polar orthorhombic (Pca21) ZrO2 with Er on 6.25% of the cation sites and compensating vacancies on 1.56% of the O sites, (001) epitaxial film, +2% biaxial strain, alloy modeled by one Zr30Er2O63 SQS by r2SCAN (remark: not checked against measurements) => a-axis lattice constant 5.400 Å, cell parameter b 5.188 Å, unit-cell edge c 5.067 Å
α-cristobalite SiO2(101) surface with 4.9 single silanol groups per nm², C atom (in C5H13OSi; bonded to H, O and 2 C) of the adsorbed product of the step O-SiMe2(NMe2)* + iPrOH → O-SiMe2(OiPr)* + HNMe2 (earlier: SiMe2(NMe2)2 binds at O-H and loses NMe2 as HNMe2), coverage = 0.61/nm2 by HSE06 ΔSCF on r2SCAN+rVV10 geometries (remark: not checked against measurements; the product may have lower forms) => core-level C 1s binding-energy shift (relative to C bonded to H, O and 2 C in gaseous iPrOH) 0.37 eV
wurtzite AlN with 25% Sc on the cation sublattice, (0001) film, εxx = εyy = -1%, single SQS cell (Al36Sc12N48), lowest unconstrained switching pathway found, 48 f.u. switched by LDA (remark: not checked against measurements) => switching barrier Eb 83.5 meV per formula unit
freestanding (112)-oriented tetragonal HfO2 (P42/nmc) thin film with a thickness of 6 cation layers, Miller indices referred to a 3.6 × 3.6 × 5.2 Å cell, clean surface, symmetry-constrained by r2SCAN+rVV10 (remark: this method missed its lab check; keeps its phase only while its symmetry is held) => cation interlayer relaxation Δd_1,2 vs. bulk (counted from the surface inward, top and bottom averaged) -24.6 %, cation interlayer relaxation Δd_2,3 vs. bulk (counted from the surface inward, top and bottom averaged) 16.1 %, cation interlayer relaxation Δd_3,4 vs. bulk (counted from the surface inward, top and bottom averaged) -12.4 %
ferroelectric Pca2_1 Hf0.5Zr0.5O2(111) film sandwiched between Ru(0001) electrodes under short-circuit conditions, 6 cation planes thick, ordered alloy, hcp Ru strained to fit the film, abrupt single-domain model, polarization counted from cubic fluorite, with 1/2 O removed for each outermost cation at its top interface, polarized toward the top interface by RPBE on r2SCAN+rVV10 geometries (remark: the same calculation in HSE06 missed its lab check) => electron SBH at the interface on the tail side of the polarization vector 1.56 eV, φBn at the interface where P points from the film into the electrode 1.41 eV, hole SBH at the interface on the tail side of the polarization vector 2.57 eV, EF − EV at the interface that the polarisation points towards 2.72 eV
hydrogen adatom on the clean RuO2 (110) surface, adsorbate loading of 0.85 per nm² by RPBE (remark: the same calculation in r2SCAN+rVV10 missed its lab check; the slab's magnetism is unchecked) => adsorption energy, negative when adsorption is favourable -3.21 eV, E_ads (vs. ½ H2) -0.93 eV
the gas-phase dissociative ionization e⁻ + HfCp2Me → HfCp2⁺ + CH3 + 2 e⁻ by PBE0-D3(BJ)//ωB97X-D3(BJ) (remark: not checked against measurements) => thermodynamic energy threshold E_thr at 0 K 8.41 eV
NiAl in Pm-3m, no. 221, unsupported (100) film with a thickness of 0.72 nm, made, ordered array of 6.1 hydrogen adatoms per nm² on the upper face of 5 atomic layers ending in aluminum on both sides by RPBE on rescaled r2SCAN geometries (remark: not checked against measurements) => [E(slab + n H) − E(slab) − (n/2) E(H2)]/n without ZPE -0.40 eV
Si(100)-(2×1), with one H on each dimer atom, surface Si atom (bonded to H and 2 Si, and to Si of the adsorbate; 0.6 Å above the adsorbate-free surface's top heavy atom) beside reacted SiCl2 (inserted into a surface Si-Si bond), coverage 0.85 per nm² by HSE06 ΔSCF on r2SCAN+rVV10 geometries (remark: its lab check passed, but had no case like this; other products may be lower) => Si 2p3/2 BE (vs. E_vac of the adsorbate-free surface, one-point calibration to experiment) 104.08 eV, Si 2p3/2 binding energy shift relative to the substrate peak 0.17 eV
gas-phase reaction HfCl2(NH2)2 → HfCl(NH2)2 + Cl by CCSD(T)//PBE0-D3(BJ) (remark: not checked against measurements) => bond dissociation enthalpy (BDE) at 298 K 515.0 kJ/mol
a-InZnO (In:Zn = 1:1), Zn atom (bonded to 5 O at 1.93 to 2.24 Å), sample 3, generated by quenching, no defect introduced by HSE06 on r2SCAN geometries (remark: such values missed their lab check; a learned potential made the glass) => ⁶⁷Zn quadrupole coupling constant (C_Q) -16.1 MHz
gas-phase reaction Al(CH3CH(CH3)O)(CH3)2 + cyclo[OSiH2OSiH2] → Al(OSiH2OSiH2OCH(CH3)2)(CH3)2, second reactant: a molecular model of a siloxane ring of two Si; surface modeled: silica by ωB97M-V//ωB97X-D3(BJ) (remark: not checked against measurements; the new group bends back onto the metal, which a surface may not allow; the bond is only partly broken in the product) => reaction enthalpy ΔHr (298 K) -221.0 kJ/mol, reaction Gibbs energy ΔrG at 100 °C and 1 bar -150.1 kJ/mol, reaction Gibbs energy ΔrG at 200 °C and 1 bar -131.2 kJ/mol, reaction Gibbs energy ΔrG at 300 °C and 1 bar -112.6 kJ/mol, reaction Gibbs energy ΔrG at 400 °C and 1 bar -94.2 kJ/mol